{"compound": "NbNi₂Pt₆", "space_group": "C2/m", "method": "r²SCAN+rVV10", "volume [Å³ per atom]": 14.3}
{"compound": "HfPd₆Ti₂Zr₃", "space_group": "Cmmm", "method": "GGA-PBEsol", "density of states within about 0.4 eV of the Fermi level [states/eV per atom]": 1.028, "highest zone-centre vibration of the computed cell [cm⁻¹]": 257.9, "energy of mixing from ZrTiPd2 and ZrHfPd2 in the P4/mmm structure [meV/atom]": 3.887}
{"compound": "Na2LiCa6N3Te3", "space_group": "C2/m", "method": "r2SCAN meta-GGA", "volume [Å³ per atom]": 21.6}
{"compound": "CaRuSn", "system": "(100) film, about 9 Å thick (on the ordered crystal's own axes), with Sr for the outermost Ca", "method": "r2SCAN meta-GGA", "work function [eV]": 3.20}
{"compound": "B3 BeS", "system": "Sn dopant on a S site, 1 in 16", "method": "RS-DDH", "calculated widest gap near the Fermi level [eV]": 1.405, "calculated gap between filled and empty levels [eV]": 0.000, "net spin moment of the cell [μB]": 2, "largest spin moment on one atom [μB]": 0.620, "measured": "undoped BeS (F-43m): band gap = 5.5 eV"}
{"compound": "AuLa₃S₆", "space_group": "P1̄", "system": "(110) facet, 10.7 Å film", "method": "HISS+SOC", "remark": "doubtful: the cells may differ in a second way, such as a distortion that only some of them made, so their differences needn't come from the stated change", "ionization potential [eV]": 6.25}
{"compound": "ordered Bi₂S₂.₅Se₀.₅", "space_group": "C2/m", "system": "(010) facet, 8.1 Å film", "method": "PBEsol+D3", "electron affinity [eV]": 4.47}
{"compound": "AgNiPt₂", "space_group": "R3̄m", "system": "(112̄0) facet, 6.8 Å film", "method": "EAM (force field)", "surface energy [J/m²]": 2.13}
{"compound": "rock-salt MgSe", "space_group": "Fm3̄m", "method": "WC", "calculated band gap [eV]": 1.81, "measured": "MgSe (zinc blende, F-43m): band gap = 4.05 eV (300 K)"}
{"compound": "I₃La", "space_group": "Cmcm", "system": "sheet, 2 layers", "method": "rVV10", "cleavage energy [J/m²]": 0.31}
{"compound": "AgRh₂Sn₂", "system": "(100) film, about 11 Å thick (on the ordered crystal's own axes), with Co for the outermost Rh", "method": "DFT-LDA", "density of states within about 0.2 eV of the Fermi level [states/eV per atom]": 0.690, "spin polarisation near the Fermi level [%]": -23.77, "largest spin moment on one atom [μB]": 1.097}
{"compound": "AlGaPd", "space_group": "I4mm", "system": "(100) facet, 10.0 Å film", "method": "r2SCAN meta-GGA", "mean distance to the nearest neighbour [Å]": 2.576, "distance between the film's outermost nuclei [Å]": 8.499, "shortest distance between two atoms [Å]": 2.527}